{"compound": "otherwise clean Si0.5Ge0.5(001)-2×1 with its in-plane lattice constant fixed to that of Si (strain −2.0%)", "system": "reaction Cl* + H* → HCl(g) (recombinative desorption) at neighbouring atoms of two dimers in one row (Si-Cl and Si-H), 2.36 nm² simulation cell", "method": "RPBE//r²SCAN+rVV10", "remark": "not checked against measurements; one random arrangement of the alloy", "reaction energy (to the separated products) [eV]": 2.02, "reaction energy (to the adsorbed products, before desorption) [eV]": 2.02, "desorption energy of the gaseous product [eV]": 0.01}
{"compound": "cyclo[C(CHCH)CHCHCHCHCH](ads) + O(ads) → cyclo[C(CHCH)CCHCHCHCH](ads) + OH(ads) on Mo(321)", "method": "optB88-vdW//rev-vdW-DF2", "remark": "not checked against measurements", "reaction energy (each species adsorbed separately) [eV]": 0.69}
{"compound": "amorphous SiO2 film surface with an areal OH density of 4.1/nm²", "system": "reaction O-H* + HfI4 → O-HfI3* + HI at a full inhibitor layer of bis(dimethylamino)dimethylsilane (bound by SiMe2(NMe2)2 + H* → SiC4H12N* + C2H7N; 2.1 per nm²), less one molecule per cell,, 1.45 nm² periodic slab model", "method": "r²SCAN+rVV10", "remark": "not checked against measurements; one patch of a glass that a learned potential made; the reference layer relaxed to a lower form; the slab has a lower form", "reaction energy (from the separated reactants to the adsorbed products) [eV]": -0.41}
{"compound": "the reaction CH3NH2* → CH3NH* + H* on Si-terminated hexagonal MoSi2(10-11)", "method": "optB88-vdW//rev-vdW-DF2", "remark": "not checked against measurements", "reaction energy (each species adsorbed separately) [eV]": -0.59}
{"compound": "Cu2O(100) slab with 5.6 bridge-bonded OH per nm² (native Cu oxide model)", "system": "reaction C3H9OSi* + H2 → C3H10OSi + H* at a full inhibitor layer of (dimethylamino)trimethylsilane (bound by SiMe3(NMe2) + H* → SiC3H9* + C2H7N; 2.8 per nm²), 1.43 nm² periodic slab model", "method": "r²SCAN+rVV10", "remark": "this method missed its lab check on layers' densities and losses; the gaseous product is hardly bound there", "reaction energy (from the separated reactants to the adsorbed products) [eV]": 0.66}
{"compound": "reaction Ir(CH2CHCH2)2(a) → Ir(CH2CHCH2)(CH2CHCH)(a) + H(a) on IrSi(011), Si termination, b < a < c axis convention", "method": "r²SCAN+rVV10//rev-vdW-DF2", "remark": "this method puts whole depositions too far uphill", "reaction energy (each species adsorbed separately) [eV]": -0.22}
{"compound": "the reaction Si3H8* + F* → SiH3SiH2SiH2* + HF* on Si-terminated C49-TiSi2(021) (axes a < c < b)", "method": "rev-vdW-DF2", "remark": "not checked against measurements; an adsorbate has partly split", "reaction energy (each species adsorbed separately) [eV]": 0.74}
{"compound": "Al(acac)I* → Al(acac)* + I* on the Al/Ni-terminated NiAl(110) surface", "system": "acac: acetylacetonate", "method": "rev-vdW-DF2", "remark": "this method puts whole depositions too far uphill", "reaction energy (each species adsorbed separately) [eV]": 0.06}
{"compound": "H-covered Si(001)-2×1", "system": "reaction H* + H* → H2(g) (recombinative desorption) at neighbouring atoms of two dimers in one row (Si-H and C-H), 2.36 nm² simulation cell", "method": "r²SCAN+rVV10", "remark": "not checked against measurements", "reaction energy (to the separated products) [eV]": 2.74, "reaction energy (to the adsorbed products, before desorption) [eV]": 2.69, "desorption energy of the gaseous product [eV]": 0.05}
{"compound": "clean Ru(0001)", "system": "reaction [C6H15O3Si]* + Ru(tmm)(CO)3 → [C6H15O3Si]Ru(tmm)(CO)2* + CO (Ru(tmm)(CO)3 = tricarbonyl(trimethylenemethane)ruthenium) at a full inhibitor layer of trimethoxy(propyl)silane (bound by Si(nPr)(OMe)3 → SiC6H15O3* + ½ H2; 1.9 per nm²), 1.57 nm² periodic slab model", "method": "optB88-vdW//r²SCAN+rVV10", "remark": "not checked against measurements; the separated products may be too high", "reaction energy (from the separated reactants to the separated products) [eV]": 0.99}
{"compound": "the reaction Al(CH3CH(CH2)CH3)3* → Al(CH3CH(CH2)CH3)2* + CH3CH(CH2)CH3* on Al/Sc-terminated Al3Sc(111)", "method": "rev-vdW-DF2", "remark": "this method puts whole depositions too far uphill", "reaction energy (each species adsorbed separately) [eV]": -0.43}
{"compound": "surface dissociation step CH3OH* + * → CH3O* + H* on Al/Rh-terminated RhAl(110)", "method": "RPBE//rev-vdW-DF2", "remark": "not checked against measurements", "reaction energy (each species adsorbed separately) [eV]": -0.43}
{"compound": "clean Nb(110)", "system": "etch step HBr(g) → Br (on 4 Nb) + H (on 3 Nb) (HBr breaking its H-Br bond), in-plane supercell area: 1.23 nm2", "method": "RPBE//r²SCAN+rVV10", "remark": "not checked against measurements", "reaction energy (from the separated reactants to the product) [eV]": -3.01}
{"compound": "COOH* → CO2* + H* on W(110)", "method": "optB88-vdW//rev-vdW-DF2", "remark": "not checked against measurements", "reaction energy (each species adsorbed separately) [eV]": -0.84}
{"compound": "reaction AlH2(iPr-amd)* → AlH(iPr-amd)* + H* on Co(0001)", "system": "iPr-amd: N,N'-diisopropylacetamidinate", "method": "r²SCAN+rVV10//rev-vdW-DF2", "remark": "this method puts whole depositions too far uphill", "reaction energy (each species adsorbed separately) [eV]": 0.18}
{"compound": "Cl-covered Ge(110)", "system": "reaction GeH4(g) + Cl* → GeH3* + HCl(g) (exchange with a surface group; the two bonds swap partners) at a surface Ge atom, 1.36 nm² simulation cell", "method": "ωB97M-V//r²SCAN+rVV10 with a CCSD(T) cluster correction", "remark": "not checked against measurements; a state may be no true minimum; includes the strain of a crowded layer", "reaction energy (from the separated reactants to the adsorbed products, before desorption) [eV]": 2.02}